ordered Bi2S1.5Te1.5 [P-1], neutral vacancy on the bismuth sublattice (site 1 of 2), 30-atom supercell, referenced to the pure elements / r²SCAN+D3(BJ)-ATM (remark: doubtful: it includes the strain energy of another functional's geometry) / formation energy E_f 2.20 eV
TaWMo2Si8 [Pmmm], neutral vacancy on the silicon sublattice (next to 4 Mo, 5 Si and 1 Ta), 24-atom supercell, referenced to the pure elements / DFT-PBEsol / formation energy E_f 3.22 eV
GeC, neutral carbon-on-germanium antisite in a sheet, 32-atom supercell, Ge-rich conditions / DFT-PBE (remark: doubtful) / formation energy E_f -0.79 eV
Ga3Al3P5As [P3m1], neutral vacancy on the gallium sublattice (site 3 of 3), 36-atom supercell, referenced to the pure elements / DFT (LDA) (remark: doubtful: it includes the strain energy of another functional's geometry) / formation energy E_f 4.47 eV
BiSbTe3 [R3m], neutral Sb-on-Bi antisite, 35-atom cell, from the pure elements / revTPSS (remark: doubtful: it includes the strain energy of another functional's geometry) / formation energy E_f 0.27 eV
Al2PAs [R3m], neutral As-on-P antisite, 28-atom cell, from the pure elements / SevenNet-l3i5 (machine-learned potential) / formation energy E_f 0.26 eV
CsTlPb2F6 [R3], neutral Pb vacancy (site 1 of 2), 30-atom cell, from the pure elements / DFT-r2SCAN (remark: doubtful: it includes the strain energy of another functional's geometry) / formation energy E_f 4.51 eV
W2MoGe2Si4 [Fmm2], neutral vacancy on the silicon sublattice (next to 2 Ge, 3 Mo, 3 Si and 2 W), 27-atom supercell, referenced to the pure elements / optB86b-vdW (remark: doubtful: it includes the strain energy of another functional's geometry) / formation energy E_f 2.43 eV
ordered In0.25Ga0.75Sb [P-4m2], neutral antimony-on-gallium antisite (site 1 of 2), 32-atom supercell, referenced to the pure elements / DFT-r2SCAN / formation energy E_f 1.93 eV
ZrSeTe [P3m1], neutral H interstitial, 27-atom cell, from the pure elements / SCAN (remark: doubtful: it includes the strain energy of another functional's geometry) / formation energy E_f 0.66 eV
RuAl2 [Fddd], neutral Al vacancy, 24-atom cell, Al-rich / DFT (LDA) (remark: doubtful: it includes the strain energy of another functional's geometry) / formation energy E_f 3.68 eV
CaMgGe2Si2 [R3m], neutral carbon interstitial, 24-atom supercell, referenced to the pure elements / RPBE (remark: doubtful: it includes the strain energy of another functional's geometry) / formation energy E_f 1.93 eV
TaSiC2 [P63mc], neutral vacancy on the silicon sublattice, 32-atom supercell, referenced to the pure elements / DFT-PBE (remark: doubtful: it includes the strain energy of another functional's geometry) / formation energy E_f 3.90 eV
zinc-blende AlAs [F-43m], neutral Al interstitial, 32-atom cell, Al-rich / DFT-PBEsol / formation energy E_f 3.21 eV
ordered In0.5Al0.5As0.75Sb0.25 [R3m], neutral aluminum-on-antimony antisite, 32-atom supercell, referenced to the pure elements / MACE-MPA-0+D3(BJ) (machine-learned potential) / formation energy E_f 1.06 eV
TaSbO5 [C2/m], neutral vacancy on the tantalum sublattice, 28-atom supercell, referenced to the pure elements / DFT-r2SCAN (remark: doubtful: it includes the strain energy of another functional's geometry) / formation energy E_f 18.12 eV